crystal  system  method  remark  result
atomic nickel adsorbed as a layer on Al-terminated Ni2Al3(10-11)  1.21 nm² cell  rev-vdW-DF2  not checked against measurements; at best metastable in rev-vdW-DF2  mean formation energy per adsorbate at 24.0 per nm², against Ni(s) 0.05 eV
atomic oxygen adsorbed as a layer on Al-terminated NiAl(100)  1.0 nm² cell  RPBE//rev-vdW-DF2  not checked against measurements; the surface itself rearranges  mean reaction energy per adsorbate for forming the adlayer from O2(g), at 12.1 nm⁻² -3.98 eV